* amorphous In-Ga-Zn oxide (In:Ga:Zn = 3:2:1), O atom (neighbours Ga at 1.83 Å (which has 4 O), Zn at 2.06 Å (4 O), In at 2.14 Å (5 O), Zn at 2.16 Å (5 O); 2.58 Å from the defect) at an O vacancy (charge +2; the missing O was bonded to 2 In and 1 Ga; nearest metals In at 2.2 Å, Ga at 2.3 Å, In at 2.6 Å, In at 3.0 Å and Ga at 3.4 Å): r2SCAN with half a core hole (remark: such values missed their lab check; a learned potential made the glass) shift in the O K-edge absorption threshold with respect to the same atom without the defect -0.66 eV, O K-edge XANES centroid shift (same atom, with defect minus without) -0.28 eV
* the reaction Co(tmeda)Cl2* + SiH3* → Co(tmeda)Cl* + SiH3Cl* on Si-terminated CoSi2(111), tmeda: tetramethylethylenediamine: harmonic transition-state theory on rev-vdW-DF2 (remark: this method missed its lab check on barriers; only an estimate, as no saddle converged) log10 of the forward rate constant in s⁻¹ at 200 °C, per site at unit coverages 7.7, log10 of the forward rate constant in s⁻¹ at 300 °C, per site at unit coverages 8.4, log10 of the forward rate constant in s⁻¹ at 400 °C, per site at unit coverages 8.9
* zinc-blende-type Zn0.67Mg0.33O alloyed with In, with cation-site fractions of 12.5% In and 6.25% compensating vacancies, zero stress, one Zn23Mg16In6O48 special quasirandom structure (SQS): LDA (remark: not checked against measurements) a-axis lattice parameter 4.526 Å
* h-BN [P63/mmc], C on B's site next to a vacancy of B, at the measured lattice, charge -2, C1 symmetry: HSE06 length of the shortest C–N bond at the defect center 1.274 Å
* amorphous InGaO_x (In/Ga = 1/1), O atom (bonded to 2 In and 1 Ga; 2.55 Å from the defect) at an O vacancy holding two H (charge 0; as two H on metals; the missing O was bonded to 2 In and 1 Ga; nearest metals Ga at 1.7 Å, In at 2.2 Å, In at 2.2 Å, In at 3.6 Å and Ga at 3.7 Å): LAK on r2SCAN geometries (remark: such values missed their lab check; a learned potential made the glass) ¹⁷O quadrupole coupling C_Q (eQV_zz/h) 5.43 MHz
* alpha-Al2O3 [R-3c], Zn on Al's site, net spin 2 μB at charge +1 and 1 μB at charge 0: HSE06 (remark: such energies were too low in their lab check) vertical optical emission energy, conduction band to defect, charge +1 before capture 6.76 eV, vertical photoionisation energy for hole release from charge state +1 1.36 eV
* diffusion of N along the (11-24)[1-100] symmetric tilt GB in hcp Ru: PBEsol (remark: the same calculation in r2SCAN missed its lab check) energy difference between substitutional N and the most stable state of N there 1.07 eV, energy penalty for interstitial occupancy by N relative to its most stable state there 0.00 eV
* m-HfO2, pair made of an interstitial hydrogen atom and tungsten at the hafnium position, spin magnetic moments of 1 and 2 μB in charge states 0 and -1, respectively: HISS (remark: such values missed their lab check) Franck–Condon shift dFC in charge state 0, from the geometry of charge state -1 1.45 eV, Huang–Rhys factor for lattice relaxation after the charge-state change -1 → 0, evaluated in charge state 0 37, effective vibrational energy ħΩ of the charge 0 state along the 0/-1 configuration coordinate 35 meV, Franck–Condon shift dFC in charge state -1, from the geometry of charge state 0 1.35 eV, Huang–Rhys factor for lattice relaxation after the charge-state change 0 → -1, evaluated in charge state -1 42, effective vibrational energy ħΩ of the charge -1 state along the 0/-1 configuration coordinate 28 meV
* monoclinic Ga2O3, pair made of zinc at the gallium position and nitrogen at the oxygen position, charge +3, spin 1/2, on the Ga site with 4 O at a mean 1.84 Å and the O site with 3 Ga at a mean 1.91 Å, about Cs symmetry, nucleus: Ga with 4 O at 1.78 to 1.97 Å, 2.64 Å from the atom with the most spin, mean of 2 alike: r2SCAN on HSE06 geometries ⁶⁹Ga quadrupolar coupling constant CQ 44.1 MHz, Voronoi atomic spin population ρ 0.012 electrons
* bare β-Si3N4(0001), I atom (bonded to Si of the surface) of reacted SiH2I2 (split into H2ISi (on N and Si) and I (on Si)), coverage 0.67 per nm²: PBEsol ΔSCF on r2SCAN+rVV10 geometries (remark: not checked against measurements; the surface is metastable, as it has a lower form; other products may be lower) chemical shift ΔEb of the iodine 3d5/2 binding energy relative to iodine bonded to silicon in SiH2I2 vapour -1.18 eV
* AlI adsorbed on Al/Rh-terminated RhAl(110) precovered with 7.9 P per nm², 1.01 nm² cell: rev-vdW-DF2 (remark: this method missed its lab check on clean surfaces; the surface itself rearranges; the layer rearranges into a lower form than its reference; the search may have missed a lower arrangement of the layer) energy of adsorption (negative = exothermic) -2.34 eV, E_ads − E_ads(clean surface), positive if weaker 0.77 eV
* monoclinic ZrO2, pair made of silicon at the zirconium position and carbon at the oxygen position, charge +1, spin 1/2, on the O site with 4 Zr at a mean 2.21 Å, about C1 symmetry, nucleus: Zr with 7 O at 2.02 to 2.31 Å, 3.21 Å from the atom with the most spin: DD-PBE0 on HSE06 geometries (remark: this charge is never the stable one) ⁹¹Zr quadrupole coupling constant CQ -37.6 MHz, Voronoi atomic spin population ρ 0.009 electrons
* reaction of the TiO2 model cluster Ti(OH)3-OTi(OH)3 with two molecules of HF in water that breaks the Ti–O bond, route starting with metal binding of the new group, in 1 M pre-associated etchant with 3 extra explicit solvent waters: ωB97M-V/SMD//B3LYP-D4 (remark: this method missed its lab check; the metal has fewer neighbors than in many solids, so may react far more easily than its film; the metal may hold too few waters; ωB97M-V's barriers on metals are below measured ones; forms with a further bridge, which can be much lower, were left out) maximum Gibbs energy rise from the reactants or any minimum to a later transition state at 25 °C 46.4 kJ/mol, log10 k (Eyring, per bond, k in s⁻¹, 25 °C, 1 M preassociated etchant) 4.7
* NbSi2 [#180], (0001)-oriented surface, C40 crystal cleaved between atomic layers separated by 2.19 Å, 19.7 Å slab ending in Nb and Si at both top and bottom, after relaxation in the 1×1 cell, Si atom nearest the vacuum: r2SCAN (remark: r2SCAN probably overstates the clean faces' magnetism) outward relaxation relative to the bulk-terminated position 0.03 Å, lateral atomic relaxation from the bulk-truncated position 0.12 Å, partial charge from Bader analysis -0.41 e, closest Si–Si separation 2.593 Å
* zinc blende GaAs, interstitial nitrogen atom, spin magnetic moments of 1 and 0 μB in charge states 0 and -1, respectively: HISS (remark: such barriers missed their lab check, and real ones can be far lower) electron capture barrier from Marcus theory (initial charge state 0) 0.01 eV
* wurtzite AlN [#186], pair made of lithium at the aluminum position and germanium at the aluminum position, charge +1, spin 1, about C1 symmetry, nucleus: N with 3 Al at 1.89 to 1.90 Å and 1 Li at 2.30 Å, 3.45 Å from the atom with the most spin: r2SCAN on HSE06 geometries (remark: the ground state is unsure; in a test radical the isotropic part was over 25% off the all-electron value) a_iso(¹⁴N) 19.8 MHz, dipolar hyperfine coupling T of ¹⁴N (A∥ = A_iso + 2T) 15.9 MHz
* CH3CH2OH* → CH2CH2OH* + H* step on rhodium(111) carrying 2.5 preadsorbed N,N'-dimethylacetamidinate (Me-amd) ligands per nm², 1.57 nm² cell, Me-amd: N,N'-dimethylacetamidinate: harmonic transition-state theory on RPBE//rev-vdW-DF2 (remark: any barrier to entering the layer is left out) base-10 logarithm of the reaction probability per incident gas molecule at 300 °C, if not blocked by the layer -15.7
* HfSiO4 [#141], copper at the hafnium position, charge -1, spin 1, about C2v symmetry, nucleus: O with 1 Si at 1.62 Å, 1 Cu at 2.18 Å and 1 Hf at 2.19 Å, 2.18 Å from the atom with the most spin, mean of 2 alike: HSE06 local p-channel spin population (PAW-sphere projection) 0.054 electrons
* Nb [#229], Nb-site Si impurity at the mixed dislocation (b = 1/2⟨111⟩, character angle 71°), b = 1/2⟨111⟩, line direction ⟨111⟩, slip plane (110), defect spacing of 8.5 Å along the line: PBEsol Si nearest-neighbour distance at the dislocation core 2.55 Å, Loewdin partial charge of the silicon atom at the dislocation core -0.31 e, lowest-energy site to core center distance 1.5 Å, excess Voronoi volume of the lowest-energy site, evaluated in the undecorated dislocation core -4.1 %
* the reaction Al(CH3)3* → Al(CH3)2* + CH3* on Al/Ir-terminated IrAl(110) precovered with 9.8 F per nm², 1.02 nm² cell: harmonic transition-state theory on rev-vdW-DF2 (remark: this method missed its lab check on clean surfaces' barriers; the surface itself rearranges; the layer rearranges into a higher form than its reference, and a lower one may exist; an adsorbed state may be short-lived; it may split as it lands; the layer has a lower arrangement that the search missed; the search may have missed a lower arrangement of the layer; may include a further rebuilding of the surface; an earlier saddle may be higher) decadic logarithm of the forward rate coefficient in s⁻¹ at 200 °C 11.5, decadic logarithm of the forward rate coefficient in s⁻¹ at 300 °C 11.7, decadic logarithm of the forward rate coefficient in s⁻¹ at 400 °C 11.9
* AlCl2(H2O)–NHAl(OH)2(H2O) + H2O (aqueous Al–N cleavage, AlN cluster model), hydrolysis pathway, in pure water, 3 extra water molecules treated explicitly: PBE0-D3(BJ)/SMD//B3LYP-D4 (remark: this method missed its lab check; the metal has fewer neighbors than in many solids, so may react far more easily than its film; the metal may hold too few waters; ωB97M-V's barriers on metals are below measured ones; forms with a further bridge, which can be much lower, were left out) maximum Gibbs energy rise from the reactants or any minimum to a later transition state at 25 °C 61.4 kJ/mol, log10 of the Eyring rate constant per bond (s⁻¹) in pure water at 25 °C 2.0
* gaseous Ga(OH), name: hydroxogallium: G0W0@ωB97X-D3(BJ)//ωB97X-D3(BJ) IE of occupied level 1, numbered from the top with degenerate levels merged 9.5 eV
* the aqueous cleavage of the In-P bond of In(OH)2(H2O)-PH2 (a cluster model of InP) by water, 3 further explicit waters, in pure water, hydrolysis: ωB97M-V/SMD//B3LYP-D4 (remark: this method missed its lab check; no saddle was found, so a constrained structure stands in for it; includes the metal's uptake of water; the metal may hold too few waters) Gibbs free energy change ΔG on going from the separated reactants to the second TS (In–P scission) at 25 °C 34.0 kJ/mol
* interstitial H near the interface of SiO2 on Si(001) (model 2), 1.3 Å into the Si from interface 1, bonded to 2 Si at charge +1, bonded to 1 Si at charge -1: TASK (remark: one site in one model; shallow levels aren't counted) stable charge state at the Si VBM 1 e, q(EF = EC), Si -1 e
* stepped V(110) with a close-packed step and a single V adatom: RPBE (remark: the same calculation in r2SCAN+rVV10 missed its lab check on barriers; functionals disagree on its spin) terrace hopping barrier, upper terrace 0.119 eV, activation energy for adatom hopping along the foot of the step 0.204 eV, energy barrier for an adatom at the upper step edge to hop down to the lower terrace 1.248 eV, saddle-point energy for hopping down the step relative to the terrace-diffusion saddle point 1.291 eV, push-out barrier for step descent, from the upper edge 0.312 eV, ES barrier for descent by exchange, E_saddle(step) − E_saddle(terrace) 0.355 eV
* N at the bcc W Σ9 (114)[1-10] symmetric tilt GB, one segregated atom for every 0.85 nm² of boundary: RPBE (remark: only its sign in r2SCAN was checked against measurements) Rice-Wang embrittlement energy per solute atom, signed negative for embrittlers and positive for cohesion enhancers, solute not redistributed after cleavage -0.78 eV
* OH-terminated α-cristobalite SiO2(101) with 4.9 single Si-OH groups per nm², band of the rock of CH3 bonded to Si (the highest in wavenumber of 3 such; 2 modes per cell) at the reacting site after the step O-H* + SiMe3(OEt) → O-SiMe2(OEt)* + CH4, cell area 1.6 nm²: PBEsol (remark: not checked against measurements; the product may have lower forms; rough, from few k-points) IR band intensity per simulation cell (sum over both field directions parallel to the surface) 240 km/mol
* Si vacancy near the interface of HfO2/SiO2 on Si (110), 2.7 Å into the Si from interface 4, the lower (110) face of Si against SiO2, at a site bonded to 4 Si, Fermi level at the VBM of Si, against Si: HISS (remark: one site in one model; a nearby site is lower; a lower state of another sort isn't counted; not checked against measurements) formation energy of the 0 charge state 3.63 eV
* a 3-atom Ru cluster on Ge(100)-(2×1), with one H on each dimer atom, lowest form found, including any reaction with the surface: r2SCAN+rVV10 (remark: this method missed its lab check; it reacts with the surface, and a lower structure may well be missing) Eb = [n E_adatom/slab − E_cluster/slab − (n − 1) E_slab]/n 0.64 eV
* 1L H-MoTe2 on polar 1L Ga2S3 (α-In2Se3 type), 1×1 on 1×1 cells, the polar layer strained to fit, the polar layer's dipole towards H-MoTe2, which lies on its fourfold side: optB86b-vdW (remark: not checked against measurements; sensitive to the choice of valence shells) layer-layer binding energy 22.19 meV Å⁻², interlayer gap Δz between the interfacial atomic planes 3.300 Å
* an intermediate of the gas-phase ligand exchange RhH2F4 + AlH3 → RhH3F3 + AlH2F, quartet, whose only reacting bonds are the old Rh-F and the new Al-F: ωB97M-V//ωB97X-D3(BJ) (remark: not checked against measurements; a species has a lower, rearranged form; a species is a high-lying quartet, not what would really form) enthalpy at 298 K with respect to the infinitely separated reactants -185.5 kJ/mol
* a single Al adatom at a B step (with a triangular microfacet) of Pd(111): transition-state theory on PBEsol (remark: the same calculation in r2SCAN+rVV10 missed its lab check on barriers; the adatom is metastable, as it's lower once it enters or rearranges the surface; the program warned about an electronic state) jump rate per path parallel to the step at its foot, 25 °C 1.7e+07 s⁻¹, jump rate per path parallel to the step at its foot, 100 °C 2e+08 s⁻¹, jump rate per path parallel to the step at its foot, 250 °C 3.4e+09 s⁻¹, jump rate per path parallel to the step at its foot, 400 °C 1.6e+10 s⁻¹